Q: What does r2SCAN+D3(BJ) give for Ag₂O₁₄SSe₃Ta₂ (Pm)?
A: The energy of mixing from AgSe2TaO7 and AgS2TaO7 in the Cmcm structure is 1.236 meV/atom.

Q: What does HSE12 give for AgO₇SSeTa (Ama2) (remark: doubtful: it includes the strain energy of another functional's geometry)?
A: The energy of mixing from AgSe2TaO7 and AgS2TaO7 in the Cmcm structure is 1.636 meV/atom.